DFT results

## boron nitride (F-43m), interstitial H atom, charge state +1
r²SCAN results
remark: such values missed their lab check, which had only other elements
ΔE_B(B 1s) w.r.t. perfect bulk (initial-state approx., 1 atom, 1.4 Å from defect center): 1.88 eV
average change in boron 1s binding energy from its perfect-crystal value for 2 atoms 1.9 Å from the defect center (initial-state approximation): 0.72 eV
average change in boron 1s binding energy from its perfect-crystal value for 3 atoms 2.3 Å from the defect center (initial-state approximation): 0.86 eV
ΔE_B(B 1s) w.r.t. perfect bulk (initial-state approx., 1 atom, 2.7 Å from defect center): 0.83 eV
ΔE_B(B 1s) w.r.t. perfect bulk (initial-state approx., 1 atom, 3.2 Å from defect center): 0.90 eV